Compound; Symmetry; Functional; Result
ilmenite NaBiO3; R-3; r²SCANh; "electronic permittivity 3.76; lowest optical vibration at Γ 101 cm⁻¹; highest vibration at Γ, with the longitudinal shift 606 cm⁻¹"
perovskite GaLuO₃; Pnma, #62; hybrid DFT (HSE06); "electronic permittivity 4.01; lowest optical vibration at Γ 77 cm⁻¹; highest vibration at Γ, with the longitudinal shift 682 cm⁻¹"
HgLi₂GeO₄; I4̄2m, #121; DFT (r2SCAN); "electronic permittivity 4.00; lowest optical vibration at Γ 52 cm⁻¹; highest vibration at Γ, with the longitudinal shift 776 cm⁻¹; mean frequency of the polar vibrations 84 cm⁻¹"
strontium bismuth niobate; Cmc2₁, #36; HSEsol; "electronic permittivity 5.14; lowest optical vibration at Γ 41 cm⁻¹; highest vibration at Γ, with the longitudinal shift 922 cm⁻¹"